First-principles data

Task: estimate the RPBE//rev-vdW-DF2 result for the reaction TiCl4* + SiH3* → TiCl3* + SiH3Cl* on Si/Ti-terminated C54-TiSi2(131) (axes a < b < c) (remark: this method puts whole depositions too far uphill).
Answer: reaction energy with each species adsorbed separately -0.26 eV

Q: What does r²SCAN+rVV10 give for a free-standing (111) film of 5 cation layers cut from rhombohedral (R3) HfO2 (indexed on a 5.1 × 5.1 × 5.1 Å cell, with 1 HF taken up on each face per 44 Å² cell, faces named by its polarization as cut) (remark: not checked against measurements; the film left that phase as it relaxed, and what it became depends on the search)?
A: The average bond length of OH coordinated to 2 cations on the negatively polarized surface is 2.22 Å and the avg. Bader partial charge of OH (bound to 2 cations, negative polar surface) is -0.69 e.

Task: estimate the ωB97X-D3(BJ) result for the transition state of the gas-phase ligand exchange Co(acac)2 + BCl3 → Co(acac)Cl + BCl2OC(CH3)(CHC(CH3)(O)) (quartet path, step 2 of 2; acac: acetylacetonate).
Answer: r(Co–O) of the scissile bond 2.03 Å, Mayer bond index of the Co-O bond that the reaction cleaves 0.28, r(B–Cl) of the scissile bond 2.81 Å, Mayer bond index of the B-Cl bond that the reaction cleaves 0.20, Co–Cl distance (bond formed in the reaction) 2.23 Å and MBO of the Co–Cl bond that forms in the reaction 0.74

Q: What does optB88-vdW//rev-vdW-DF2 give for the reaction Ni(CH2CHCH2)(Cp)* → Ni(CH2CHCH)(Cp)* + H* on Si-terminated NiSi2(111) precovered with 5.2 CH2CHCH2 per nm² (1.15 nm² cell) (remark: the same calculation in rev-vdW-DF2 missed its lab check on clean surfaces' barriers; the layer has a lower arrangement that the search missed; the surface itself rearranges; counts from the reactant's rearranged layer; the top may be too high, as its layer is in a higher form than the reactant's; the search may have missed a lower arrangement of the layer)?
A: The E_a,app (from the gas-phase reactant) is 1.23 eV.

Task: estimate the LAK on r²SCAN geometries result for an In atom (with a share of the trapped electrons; neighbours O at 2.07, 2.12, 2.30 and 2.40 Å; nearest metal In at 2.75 Å; 2.91 Å from the defect) at interstitial H (charge -1; as a hydroxyl; nearest metals Zn at 2.5 Å, In at 2.6 Å, Zn at 2.9 Å, In at 2.9 Å and Zn at 3.4 Å) in In-Ga-Zn oxide (amorphous, 1:1:4 metal atomic ratio) (remark: such values missed their lab check, which had only other elements; a learned potential made the glass; metals trap two of the electrons, and in HSE06 such forms are almost never as stable as charge +1; includes a lasting rearrangement of the glass).
Answer: ¹¹⁵In NMR quadrupolar coupling parameter C_Q -342 MHz and asymmetry η_Q of the quadrupole coupling tensor 0.45

Task: estimate the PBEsol ΔSCF on r²SCAN+rVV10 geometries result for an Al atom (bonded to 3 C, and to O of the surface) of intact adsorbed AlMe3 on hydroxylated anatase TiO2(001), with 4.7 terminal OH per nm² (coverage 0.78 per nm²) (remark: its lab check passed, but had no case like this; the real surface's full reconstruction is left out; its calibration, in a metal, may not carry over; at best metastable, as a reacted form is lower).
Answer: Al 2p3/2 BE (vs. E_vac of the adsorbate-free surface, one-point calibration to experiment) 77.31 eV

Task: estimate the B3LYP-D4/C-PCM result for the fourth intermediate in the aqueous cleavage of the Si-N bond of Si(NHSiH3)2(NH2)-NHSiH3 (a cluster model of silicon nitride) by acid hydrolysis with H3O⁺ (3 further explicit waters, etchant at 1 mol/L, associative path; at this point: adduct).
Answer: Si–N distance to the leaving group 2.036 Å, new Si–O bond length 1.656 Å and ∠(new ligand–central atom–leaving group) 90 deg

Q: What does GGA-PBEsol give for the band of the twist of NH2 bonded to Hf and Si (the higher in wavenumber of 2 such; one mode per cell) at the reacting site after the step N-H* + N-HfCl3* → (N)2HfCl2* + HCl (earlier: HfCl4 binds at N-H and loses Cl as HCl) on β-Si3N4(0001) with surface densities of 6.0 nm⁻² for NH2 and 6.0 nm⁻² for NH (1.5 nm² cell) (remark: not checked against measurements; another conformer than in r2SCAN+rVV10; the product may have lower forms; rough, from few k-points)?
A: The absolute IR intensity A per cell (E ∥ surface, both directions summed) is 130 km/mol.

Task: estimate the transition-state theory with Eckart tunneling on PBE0-D3(BJ)//ωB97X-D3(BJ) result for the gas-phase reaction SiH3N(CH3)2 + CH3CH(CH3)OH → SiH3OCH(CH3)2 + HN(CH3)2 (remark: the same calculation in ωB97M-V missed its lab check on rates).
Answer: log10 k at 100 °C (high-pressure limit, k in cm³ molecule⁻¹ s⁻¹) -22.0, log10 k at 200 °C (high-pressure limit, k in cm³ molecule⁻¹ s⁻¹) -20.8, log10 k at 300 °C (high-pressure limit, k in cm³ molecule⁻¹ s⁻¹) -20.0 and log10 k at 400 °C (high-pressure limit, k in cm³ molecule⁻¹ s⁻¹) -19.3

Task: estimate the DD-r²SCAN result for the point defect N_S in molybdenite (molybdenum disulphide) [P6_3/mmc] (net spin 1 μB at charge 0 and 0 μB at charge -1) (remark: such barriers missed their lab check, and real ones can be far lower).
Answer: activation barrier for capture of a hole at charge -1, Marcus model 0.66 eV

Task: estimate the LAK on r²SCAN geometries result for a Zn atom (neighbours O at 1.92, 1.92 and 1.96 Å; nearest metal Ga at 2.66 Å; 2.22 Å from the defect) at an O vacancy holding one H (charge 0; as H on metal; the missing O was bonded to 2 In and 2 Zn; nearest metals In at 2.0 Å, Zn at 2.2 Å, Zn at 2.2 Å, In at 2.2 Å and Ga at 2.7 Å) in amorphous InGaZnO4 of low density (5.24 g/cm³) (remark: not checked against measurements; a learned potential made the glass; it may ionize in a larger cell; the isotropic part lacks core polarization; this form is never the stable one in HSE06).
Answer: Fermi contact term a_iso for ⁶⁷Zn 150 MHz, ⁶⁷Zn hyperfine coupling A_xx (smallest-magnitude principal value) 135 MHz, intermediate-magnitude principal value of the ⁶⁷Zn hyperfine tensor 147 MHz and largest-magnitude ⁶⁷Zn A-tensor principal component 168 MHz

Task: estimate the PBEsol at r²SCAN's lattice result for the point defect F_Te in CdTe (cadmium telluride) (charge +1, C2v symmetry).
Answer: F–Cd separation averaged over 2 neighbours of the defect's fluorine atom (64-site supercell, single-k-point sampling) 2.211 Å

Q: What does r²SCAN+rVV10 on rescaled r²SCAN geometries give for the point defect F_i in hexagonal Ta5N6 [P6_3/mcm] (most stable site, F next to 6 N and 2 Ta, F taken from HF with release of H2) (remark: not checked against measurements; the real crystal is probably full of vacancies, unlike this ideal one)?
A: The solution energy E_sol excluding zero-point energy is 2.39 eV and the energy of solution corrected for zero-point vibrations using r2SCAN frequencies is 2.35 eV.

Q: What does r²SCAN-D4//ωB97X-D3(BJ) give for gaseous Y(iPr)Cl2 (name: dichloro(isopropyl)yttrium) (remark: not checked against measurements)?
A: The vertical IP is 8.21 eV, the AIE is 7.37 eV, the vertical first electron affinity is 0.94 eV, the AEA is 1.12 eV and the VDE (anion) is 1.23 eV.

Task: estimate the CCSD(T) with measured sublimation enthalpies and rev-vdW-DF2's formation energy of the solid result for the reaction 6 AlH3(N(CH3)3)(g) + 1/2 [ScI3]2(g) → Al3Sc(s) + 3 AlI(g) + 6 N(CH3)3(g) + 9 H2(g).
Answer: enthalpy of reaction at 298 K 5.54 eV

Q: What does r2SCAN meta-GGA give for a Si dangling bond (backed by two Si and one O) with added H near the interface of Al2O3/SiO2 on Si(001) (0.6 Å into the Si from interface 1, the upper (001) face of Si against SiO2) (remark: one site in one model; a lower structure may be missing; the same calculation in HSE06 missed its lab check)?
A: The ΔE_pass (molecular H2 reference, E_F at Si midgap, negative if exothermic) is -1.32 eV.

Task: estimate the harmonic transition-state theory on r²SCAN+rVV10//rev-vdW-DF2 result for the reaction AlH(CH3)2Cl* → AlH(CH3)Cl* + CH3* on Al/Cu-terminated η2-CuAl(001) (axes b < c < a) (remark: the same calculation in rev-vdW-DF2 missed its lab check on barriers).
Answer: log10 of the forward rate constant in s⁻¹ at 200 °C 10.2, log10 of the forward rate constant in s⁻¹ at 300 °C 10.4, log10 of the forward rate constant in s⁻¹ at 400 °C 10.5 and log10 of the site-normalized backward rate constant in s⁻¹ at unit coverages, 300 °C 7.0

Task: estimate the RPBE ΔSCF on r²SCAN+rVV10 geometries result for a surface Mo atom (bonded to O and 10 Mo, and to C and O of the adsorbate; 1.1 Å below the adsorbate-free surface's top heavy atom; one of 3 alike) beside intact adsorbed tricarbonyl(1,3-cyclohexadiene)ruthenium on Mo(110), with half a layer of O in threefold hollows (2×1) (coverage 0.89 per nm²) (remark: its lab check passed, but had no case like this; a bond of the surface opens).
Answer: E_B(Mo 3d5/2) (E_F = 0, calibrated to one experimental line) 228.11 eV and ΔBE(Mo 3d5/2) vs. the substrate peak 0.22 eV

Q: What does GGA-PBEsol give for Mg hopping between interstitial positions in α-calcium fluoride (path: the lowest for long-range travel, charge +2) (remark: a rival form or path lies close; not checked against measurements)?
A: The migration volume (positive if pressure raises the barrier) is 13.4 Å3, the rate of change of the diffusion barrier with equibiaxial tensile strain in the (001) plane, lowest value over orientations is -136 meV/%, the maximum ∂E_m/∂ε_biax over orientations, (001) plane, tensile strain positive is -87 meV/%, the smallest signed change in migration barrier per unit tensile strain over all orientations, uniaxial stress along [110] is -65 meV/% and the largest (most positive) strain coefficient of the migration energy among orientations, under uniaxial tension along [110] is 20 meV/%.

Q: What does r²SCAN+rVV10 give for GaN:Zn,Hf (16.7 and 16.7 cat%, respectively), layered hexagonal structure with the layers fixed flat (clamped to the wurtzite phase's (0001) plane at 0% biaxial strain, one quasi-random Ga32Zn8Hf8N48 cell)?
A: The Ga effective coordination number is 3.1, the mean bond length of gallium atoms is 1.867 Å, the Zn effective coordination number is 3.1, the mean bond length of zinc atoms is 1.922 Å, the Hf effective coordination number is 4.1 and the mean bond length of hafnium atoms is 2.038 Å.

Q: What does transition-state theory with Eckart tunneling on ωB97M-V//ωB97X-D3(BJ) give for the gas-phase reaction of the precursor Rh(C2H4)(acac) with the co-reactant CH4, giving RhH(C2H4)(acac)(CH3) by oxidative addition (acac: acetylacetonate) (remark: this method missed its lab check on rates; overstated, as the saddle lies below the reactants; may be far slower at low pressure)?
A: The high-pressure-limit log₁₀(reaction efficiency per collision) at 100 °C is -4.0, the high-pressure-limit log₁₀(reaction efficiency per collision) at 200 °C is -4.0, the high-pressure-limit log₁₀(reaction efficiency per collision) at 300 °C is -4.0 and the high-pressure-limit log₁₀(reaction efficiency per collision) at 400 °C is -4.0.

Q: What does PBEsol on HSE06 geometries give for the F_i-Ga_Zr complex in baddeleyite (zirconium dioxide) (charge -1, spin 1/2, about C1 symmetry, nucleus: Zr with 8 O at 2.05 to 2.36 Å, 2.22 Å from the atom with the most spin) (remark: this charge is never the stable one; the isotropic part lacks core polarization)?
A: The b(⁹¹Zr) (axial hf coupling, A∥ = a + 2b) is 0.36 MHz.

Q: What does harmonic transition-state theory on optB88-vdW//rev-vdW-DF2 give for RuCl4* dissociation to RuCl3* + Cl* on Cl/Ru(0001) with an initial coverage of 5.9 Cl atoms/nm² (1.02 nm² cell) (remark: the same calculation in rev-vdW-DF2 missed its lab check on clean surfaces' barriers; the barrier may be too high, as the path starts above the reactants' lowest state; any barrier to entering the layer is left out; only an estimate, as no saddle converged; may be too fast, as any rise to the separated fragments isn't counted)?
A: The log10 of the unblocked reaction probability per gas-surface encounter at 300 °C (no blocking by the layer) is 0.0.

Task: estimate the DD-r²SCAN result for the N_C-B_Si complex in 4H-silicon carbide [P6_3mc] (in its lowest form at each charge) (remark: not checked against measurements).
Answer: lowest principal elastic dipole moment at charge 0 (positive sign: defect expands the lattice) -15.2 eV, second-largest principal component of the elastic dipole tensor for charge state 0 (positive if the defect expands the lattice) -15.2 eV and largest principal value of the elastic dipole tensor in charge state 0 (positive for lattice expansion) -0.4 eV

Task: estimate the DD-r²SCAN result for Ga-site Tc in 3C-GaP (in its lowest form at each charge) (remark: not checked against measurements).
Answer: minimum eigenvalue of the elastic dipole tensor P(q = -1), electron chemical potential at the VBM (positive for a defect that expands the host) -2.8 eV, P_2 (principal elastic dipole components ordered P_1 ≤ P_2 ≤ P_3, positive = expansive), q = -1, E_F = E_VBM -2.8 eV and maximum principal elastic dipole, charge -1, E_F − E_VBM = 0 (positive for expansion) 2.0 eV

Q: What does LAK on r²SCAN geometries give for an O atom (bonded to 1 In, 1 Ga and 1 Zn; 3.65 Å from the defect) at an O vacancy with one H 3.3 Å away (charge -1; as H on metal; the missing O was bonded to 2 Ga and 1 Zn; the metals nearest to the vacant site are In at 1.5 Å, Ga at 1.8 Å, Zn at 2.1 Å, In at 3.2 Å and Ga at 3.3 Å) in In-Ga-Zn oxide (amorphous, 1:2:1 metal atomic ratio) (remark: such values missed their lab check; a learned potential made the glass; metals trap two of the electrons, and in HSE06 such forms are almost never as stable as charge +1)?
A: The NQCC C_Q for ¹⁷O is 5.16 MHz.

Task: estimate the HISS result for chlorine substituting for oxygen in amorphous gallium zinc oxide with Ga:Zn = 1:5 (at an O site originally bonded to Ga at 1.82 Å, Zn at 1.94 Å, Zn at 2.07 Å, Zn at 2.11 Å) (remark: a learned potential made the glass; not checked against measurements; one site in one model).
Answer: Fermi level, counted upwards from the conduction band minimum, at which the ion takes two electrons and parts into a neutral O vacancy and a distant ion (charge +1) -0.61 eV

Task: estimate the DFT-LDA result for P42/nmc tetragonal ZrO2:C (1.56% of anion sites) with charge-compensating V_O (1.56% of O sites) (stress-free, Zr32CO62 cell) (remark: not checked against measurements).
Answer: tr(ε_∞)/3 5.76

Q: What does ωB97X-D3(BJ) give for the gas-phase addition Mo((CH3)3CN)2Cl2 + SiH2Cl2 → Mo(SiH2ClNC(CH3)3)((CH3)3CN)Cl3?
A: The Hirshfeld charge at the Mo center of the product is 0.72 e and the Hirshfeld charge at the Si center of the product is 0.37 e.

Task: estimate the RPBE//r²SCAN+rVV10 result for the etch step (*Si)SiI3 + I2(g) → *SiI + SiI4(g) (I2 breaking the last Si-Si back bond; once the site has reacted with 2 HI) on Si(100)(2×1) with two H atoms per dimer (one on each Si) (1.18 nm² cell) (remark: not checked against measurements; may include the relief of strain in an etched pit).
Answer: ΔE (separated reactants → separated products) -2.16 eV

Q: What does r2SCAN meta-GGA give for a near-interface Si dangling bond with three C neighbours in SiO2 on the polar 4H-SiC surfaces (0.8 Å into the 4H-SiC from interface 1, the Si face, (0001), of 4H-SiC against SiO2, total charge 0, reaction: Si-F + H2O → Si-OH + HF) (remark: one path at one site in one model; only H's modes are counted, with one too many at the saddle; not checked against measurements)?
A: The ZPE correction to the forward barrier (H) is -0.069 eV, the zero-point energy correction to the forward activation energy, with deuterium is -0.049 eV, the zero-point vibrational energy correction to the reverse activation barrier, ordinary hydrogen (¹H) is -0.036 eV, the ΔE_ZPE,rev (D) is -0.025 eV, the ΔE_ZPE (reaction, H) is -0.033 eV and the zero-point energy correction to the reaction energy, with deuterium is -0.023 eV.

Q: What does r2SCAN meta-GGA give for Pt dissolved in orthorhombic RhSi (rhodium silicide) [Pnma] (rich limits set by the pure elements or spontaneous vacancies, ignoring other compounds) (remark: this method missed its lab check; this route is in doubt)?
A: The equilibrium activation energy Q for diffusion via Si vacancies in the Rh-rich limit, measured from its lowest-energy site is 2.73 eV and the equilibrium E_a for Si-vacancy-assisted diffusion from the ground-state site, Si-rich is 7.81 eV.